Calculated properties

crystal & space group & case & theory & remark & result \\
\hline
BaAu$_2$AlGa & Pmm2 & 1 + 1 superlattice & HSE06 & - & calculated band gap 0.0 eV \\
TaPd$_3$ & Pmmn & - & PBEsol & - & density of states within about 0.4 eV of the Fermi level 0.519 states/eV per atom \\
YGaSiGe & P4/mmm & 2 + 2 superlattice & SevenNet-0 (machine-learned potential) & - & energy of formation -0.4 eV/atom \\
YAuCd & P4/mmm & - & OFR2 & - & energy of formation -0.6 eV/atom \\
Nb4Se3S3 & Pm & 1 + 1 superlattice & PET-MAD-S 1.6 (machine-learned potential) & - & elastic Debye temperature 315.7 K \\
Nb$_2$Pd$_3$Pt$_3$ & Pmmn & 2 + 2 superlattice & MACE-MPA-0 (machine-learned potential) & - & energy of formation -0.6 eV/atom \\
ordered Ba0.5Sr0.5Se2Te & P21 & superlattice, 2/2 stacking & PBEsol & - & volume 27 Å³/atom \\
Ba$_2$Ag$_2$BiSb & P$\bar{3}$m1 & 2 + 2 superlattice & PBE0 & doubtful: the k-mesh, or the interpolation on it, may be too coarse & calculated band gap 1.1 eV \\
Ni2AgPb & I4/mmm & - & MACE-MPA-0 (machine-learned potential) & - & shear modulus (Hill average) 21.60 GPa; Young's modulus (Hill average) 60.62 GPa; highest zone-centre vibration of the computed cell 163.4 cm⁻¹; Poisson's ratio (Hill average) 0.404 \\
NbPt$_2$ & Immm & - & BLYP & - & energy of formation -0.7 eV/atom \\
RuSiTe$_4$ & P2$_1$/c & 1 + 1 superlattice & BEEF-vdW & - & energy of formation 0.0 eV/atom \\
B$_2$AsP & P$\bar{4}$m2 & 4 + 4 superlattice & mBJ & - & mean electron mass 0.37 m_e \\
TaTiSi & P4/mbm & 1 + 1 superlattice & r2SCAN+SOC & - & volume 16 Å³/atom \\
Na$_2$SrCaSb$_2$ & P$\bar{4}$m2 & 4 + 4 superlattice & PBEsol & - & hole mass (harmonic mean over directions) 3.661 m_e \\
KSbSTe & P21/m & - & HSE06 & - & mean electron mass 0.21 m_e \\
TiAu$_2$ & I4/mmm & - & LDA & - & density of states within about 0.4 eV of the Fermi level 0.775 states/eV per atom; largest spin moment on one atom 0.000 μB \\
Cs$_2$AuCuTeSe & Cm & 1 + 1 superlattice & PET-OMat-S+D3(BJ) (machine-learned potential) & - & elastic Debye temperature 103.5 K \\
CuNiO$_2$ & Pmmm & 3 + 3 superlattice & r2SCAN & - & mean distance from Ni to its 4 nearest neighbours 1.871 Å \\
Li$_3$AgH$_4$Se$_4$ & P2 & - & LMBJ & - & hole mass (harmonic mean over directions) 1.074 m_e \\
Sr$_4$Pt$_2$AuZn & P$\bar{6}$m2 & - & PET-OMat-S (machine-learned potential) & - & shear modulus (Hill average) 10.35 GPa; Young's modulus (Hill average) 27.35 GPa; elastic constant C11 61.62 GPa; elastic constant C12 39.88 GPa; elastic constant C13 12.08 GPa; elastic constant C33 23.00 GPa \\
Mg$_4$S$_2$SeTe & P$\bar{4}$m2 & - & HSE06 & - & density 2.939 g/cm³; mean distance to the nearest neighbour 2.527 Å; lattice constant a 4.205 Å; lattice constant c 11.76 Å; mean distance from Mg to its 4 nearest neighbours 2.569 Å \\
Hf$_2$TaNbMn$_4$ & P4/mmm & 1 + 1 superlattice & LDA & doubtful: it includes the strain energy of another functional's geometry & energy of formation -0.2 eV/atom \\
WRu$_2$In & Fm$\bar{3}$m & - & PET-OMat-S (machine-learned potential) & - & elastic constant C11 206.3 GPa; elastic constant C12 231.9 GPa; elastic constant C44 62.91 GPa; highest zone-centre vibration of the computed cell 198.7 cm⁻¹ \\
LaPrS$_2$Cl$_2$ & P4mm & 1 + 1 superlattice & MGGAC & - & net moment 0.3 μB/atom \\